When Rb2InGaAs2H2 (space group P3m1, No. 156) (SL with (m, n) = (3, 3)) is calculated with DFT (r2SCAN), the ΔEf is -0.46 eV per atom. When AuIn (space group Pnma) is calculated with DFT (r2SCAN), the ΔEf is -0.26 eV per atom. In the lab, AuIn (phase not stated) shows a formation enthalpy of -10.8 kcal/mol (298.15 K). We ran hybrid DFT (HSE06) on Mn2CoSn (space group F-43m) (remark: doubtful: it includes the strain energy of another functional's geometry) and found that its ΔEf is 0.20 eV per atom. We ran DFT-PBEsol on magnesium metastannate (space group Cmcm, No. 63) and found that its ΔEf is -2.03 eV per atom.